| Crystal | System | Method | Remark | Transition level above valence band of orthorhombic Hf0.5Zr0.5O2 (+1/0) [eV] | Transition level below conduction band of orthorhombic Hf0.5Zr0.5O2 (+1/0) [eV] | Transition level above valence band of amorphous SiO2 (+1/0) [eV] | Transition level below conduction band of amorphous SiO2 (+1/0) [eV] | Transition level above valence band of orthorhombic Hf0.5Zr0.5O2 (0/-2) [eV] | Transition level below conduction band of orthorhombic Hf0.5Zr0.5O2 (0/-2) [eV] |
|---|---|---|---|---|---|---|---|---|---|
| O interstitial (O_i) near the interface, o-Hf0.5Zr0.5O2(100) on a-SiO2 | 0.1 Å into the orthorhombic Hf0.5Zr0.5O2 from interface 1, bonded to 2 Hf + 1 Zr at charge +1, bonded to 1 Hf + 1 Si + 1 Zr at charge -2 | HSE06 | one site in one model; the defect moves or rebonds away from this site; this method missed its lab check | 1.77 | 3.79 | 2.37 | 5.11 | 2.12 | 3.45 |